* Zr6AuAl in P4/mmm: r2SCAN resistivity times mean free path along worst axis 20.6 ×10⁻¹⁶ Ω m²